With VASP (PBEsol), we obtain for GaAs–AlAs alloy (45% AlAs) doped with Zn to 10^19.1 cm⁻³, grown at 520 °C, anion share 0.5 and a hydrogen partial pressure of 10^−3 bar, with a post-growth anneal at 350 °C a log₁₀ of the free-hole density nh in cm⁻³ of 19.10, an acceptor level EA of 0.0422 eV and a chemical-potential supersaturation of -0.213 eV.